First-principles data

r2SCAN+rVV10 predicts that AlN with dual cation substitution by Zn (12.5%) and Si (12.5%) in the layered-hexagonal (h-BN-type) phase, layers held planar (unstressed, disorder represented by a single Al$_{36}$Zn$_{6}$Si$_{6}$N$_{48}$ quasirandom cell) has an average effective coordination number of Al of 4.5, an average length of bonds to Al of 1.938 Å, an average effective coordination number of Si of 4.4, an average length of bonds to Si of 1.833 Å, an average effective coordination number of Zn of 4.6 and an average length of bonds to Zn of 2.052 Å.
ωB97M-V//PBE0-D3(BJ) gives the gas-phase reaction Co(iPr-dad)2 → Co(iPr-dad) + iPr-dad (iPr-dad: 1,4-diisopropyl-1,4-diazabutadiene) (remark: not checked against measurements; spin-contaminated; a ground state's spin is unsure) a molar enthalpy of reaction at 298 K of 308.9 kJ/mol.
PBEsol ΔSCF on r2SCAN geometries predicts that a nearest-neighbor $\mathrm{C_{O}}$–$\mathrm{N_{O}}$ pair in α-quartz silica (charge +1, atom: N with 1 C at 1.33 Å and 2 Si at 1.84 to 1.89 Å, part of the defect) (remark: such values missed their lab check; less sure, as charge may have moved towards the hole) has a N 1s core-level binding energy shift relative to substitutional N on the O site in charge state -1 of 6.73 eV.
ωB97M-V/SMD//B3LYP-D4 with no outer waters predicts that the aqueous conversion of [WO(HO2)(H2O2)(O2)(OH)] (roughly pentagonal bipyramidal, singlet, ligand bound by 3 O and 2 OH, protonated at O and coordinated O ×2) to [WO(HO2)2(O2)(H2O)] (pentagonal bipyramidal, singlet, ligand bound by 4 O and 1 OH, protonated at O and coordinated O) (balanced by liquid water; ligand, in any protonation state: peroxide) (remark: not checked against measurements) has a ΔG⦵ at 25 °C of 1.3 kJ/mol.
HSE06 gives $\mathrm{Si_{Ga}}$ in indium gallium zinc oxide (ZnInGaO$_{4}$) (No. 160) a shortest Si–O separation, defect charge +1 of 1.72 Å and a displacement of Si from the lattice site in charge state +1 of 0.02 Å.
r²SCAN predicts that Mg-Zr co-doped wurtzite AlN with 4.17% Mg and 4.17% Zr on the cation sites (stress-free, Al$_{44}$Mg$_{2}$Zr$_{2}$N$_{48}$ SQS supercell, one configuration, monodomain) (remark: not checked against measurements) has an elastic stiffness C$_{11}$ of 378 GPa, an elastic stiffness C$_{12}$ of 138 GPa, an elastic stiffness C$_{13}$ of 111 GPa, an elastic stiffness C$_{33}$ of 341 GPa and an elastic stiffness C$_{44}$ of 115 GPa.
r2SCAN+rVV10 + harmonic transition-state theory on rescaled r2SCAN geometries and vibrations predicts that interstitial B ($\mathrm{B_{i}}$) diffusion in trinickel silicide (Ni$_{3}$Si) (No. 221) (p(B$_{2}$H$_{6}$) = p(H$_{2}$) = 1 bar, assuming a dilute solution and no compound formation) (remark: not checked against measurements) has a log10 P (permeability in atoms/m/s, T = 100 °C) of -3.5.
r2SCAN+rVV10//rev-vdW-DF2 predicts that the elementary step SiCl$_{2}$* → SiCl* + Cl* on CoSi(100) (Co/Si termination, O precoverage 10.2 nm⁻²) (slab cell with a surface area of 1.17 nm²) (remark: the same calculation in rev-vdW-DF2 missed its lab check on clean surfaces' barriers; the layer has a lower arrangement that the search missed; the saddle has no imaginary mode on a rigid slab; the surface itself rearranges; the energy of spin polarization is rev-vdW-DF2's; the layer rearranges into a lower form than its reference; may include a further rebuilding of the surface; the slab's lower magnetic state isn't used) has an apparent activation barrier, referenced to the gas-phase reactant of -2.74 eV.